| Formula | Space group | System | Theory | Remark | Surface energy [J/m2] |
|---|---|---|---|---|---|
| Ca4Y4Mn2Fe2GaZr3O24 (10-1) | #9 | - | r²SCAN | - | 1.6 |
| AgCu2SbS4 (213) | #121 | - | r²SCAN+rVV10 | - | 0.5 |
| Ta6Ni7Sn7 (11-23) | #146 | no spin | r²SCAN | - | 1.9 |
| TeS2 (40-1) | #5 | - | r²SCAN+D4 | - | 0.2 |
| Mn2NbGa (331) | #225 | - | r²SCAN+rVV10 | - | 2.1 |
| MnP-type IrSi (011) | #62 | - | r²SCAN | - | 1.7 |
| Sr2MgHgSn2 (0001) | #156 | - | r²SCAN+rVV10 | - | 0.8 |
| KNbMoO6 (31-1) | #9 | - | r²SCAN+rVV10 | may be polar | 0.8 |
| Au2Ga3Al (111) | #224 | - | r²SCAN | - | 0.9 |
| Ca2TeBr2 (0001) | #164 | - | r²SCAN+rVV10 | - | 0.1 |
| LaMnThOsO7 (11-1) | #44 | - | r²SCAN+U | - | 1.1 |
| Hf2Mn3Al | R-3m | (11-26) surface | r²SCAN | - | 2.2 |
| K5Ti6Te12 (10-1) | #6 | - | r²SCAN+rVV10 | - | 0.3 |
| MgTcO3 (11-20) | #161 | - | r²SCAN | - | 1.8 |
| Na3AgCd2Bi2O (013) | #71 | - | r²SCAN | - | 0.4 |
| TiTaFe6 (0001) | #166 | - | r²SCAN | - | 2.2 |